Formula & Symmetry & Case & Theory & Remark & Surface energy relative to the bulk and H2 molecules [J/m²] \\
\hline
zinc-blende SiGe & F-43m & (110) face, H-terminated 5.9 Å slab & DFT-PBE & - & 0.230 \\
4H-germanium & - & (0001) face, H-terminated 19.7 Å slab & DFT (LDA) & doubtful: it includes the strain energy of another functional's geometry & 0.229 \\